First-principles data

Q: What does hybrid DFT (HSE06) give for Ag2Te2Se (C2/m)?
A: The cell volume per atom is 26.3 Å3/atom.

Task: estimate the PET-OMat-S (machine-learned potential) result for In2AlGaSbAs3 (Cm).
Answer: cell volume per atom 28.1 Å3/atom

Q: What does DFT (PBEsol) give for HfNi5 intermetallic (Cmmm)?
A: The cell volume per atom is 11.8 Å3/atom.

Task: estimate the EAM (force field) result for ordered Zr0.5Ti0.5Ta5 (C2/m).
Answer: cell volume per atom 18.3 Å3/atom

Q: What does mBEEF give for Pd7Au intermetallic (Fm-3m)?
A: The cell volume per atom is 15.0 Å3/atom.

Q: What does PET-MAD-S 1.6+D3(BJ) (machine-learned potential) give for KAgF6 (R-3m) (at 6 GPa)?
A: The cell volume per atom is 12.5 Å3/atom.

Task: estimate the mBEEF result for Ta2NbB6 (P6/mmm).
Answer: cell volume per atom 9.0 Å3/atom

Task: estimate the PET-OMat-S (machine-learned potential) result for Na2La4Ta2S11O (P1) (at p = 4.5 GPa).
Answer: cell volume per atom 21.2 Å3/atom